We ran r2SCAN on Li2BaMg2Si2 (space group R-3m) and found that its density of electronic states g(E) within roughly 0.4 eV on either side of the Fermi level is 0.111 states/eV per atom.
We ran PBEsol on a neutral germanium antisite on the tungsten site (Ge_W) (next to 3 Ge and 7 Si) in GeSi5W3 (space group Fmm2, no. 42) (27 atoms/cell) and found that its density of electronic states g(E) within roughly 0.4 eV on either side of the Fermi level is 0.232 states/eV per atom.
When a zinc-for-ruthenium substitution (Zn_Ru) in WC-type BRu (Zn doping level: 25%) is calculated with r2SCAN, the density of electronic states g(E) within roughly 0.4 eV on either side of the Fermi level is 0.248 states/eV per atom.
When a neutral nitrogen interstitial (N_i) in N2SU2 (space group P-3m1, no. 164) (30 atoms/cell) is calculated with r2SCAN, the density of electronic states g(E) within roughly 0.4 eV on either side of the Fermi level is 0.753 states/eV per atom, the spin polarization P close to the Fermi level is 97.00 %, the cell spin magnetic moment is 21 μ_B and the highest spin magnetic moment among all atomic sites is 1.545 μ_B.
When a neutral titanium antisite on the lanthanum site (Ti_La) (site 2 of 3) in La3O12Ti4 (space group Amm2, no. 38) (38 atoms/cell) is calculated with r2SCAN, the density of electronic states g(E) within roughly 0.4 eV on either side of the Fermi level is 0.347 states/eV per atom.
We ran LDA on an aluminum-for-gallium substitution (Al_Ga) in GaOSc3 (space group P63/mmc, no. 194) (1 of 6 replaced) and found that its density of electronic states g(E) within roughly 0.4 eV on either side of the Fermi level is 0.808 states/eV per atom.
When Ag4As2Ba (space group P42/mnm, no. 136) is calculated with MGGAC, the density of electronic states g(E) within roughly 0.4 eV on either side of the Fermi level is 0.172 states/eV per atom.
We ran r2SCAN on a zirconium-for-tantalum substitution (Zr_Ta) in MoNbTaW (space group Cmm2, no. 35) (1 of 9 replaced) (remark: doubtful) and found that its density of electronic states g(E) within roughly 0.4 eV on either side of the Fermi level is 0.710 states/eV per atom.
We ran PBEsol on Zr substituting for Hf in HfTi3Nb2N6 (space group P4/mmm) (1 in 4) and found that its density of electronic states g(E) within roughly 0.4 eV on either side of the Fermi level is 0.417 states/eV per atom.
When a neutral vacant silicon site (Va_Si) in PdSi2Zr2 (space group Immm, no. 71) (35 atoms/cell) is calculated with HSE06, the density of electronic states g(E) within roughly 0.4 eV on either side of the Fermi level is 0.478 states/eV per atom.
We ran r2SCAN on a copper-for-platinum substitution (Cu_Pt) in In2Pt3 (space group P63/mmc, no. 194) (1 of 24 replaced) and found that its density of electronic states g(E) within roughly 0.4 eV on either side of the Fermi level is 0.217 states/eV per atom.
When a silicon-for-antimony substitution (Si_Sb) (site 3 of 3) in BGaPSb (space group Cm, no. 8) (1 of 6 replaced) is calculated with r2SCAN, the density of electronic states g(E) within roughly 0.4 eV on either side of the Fermi level is 0.076 states/eV per atom.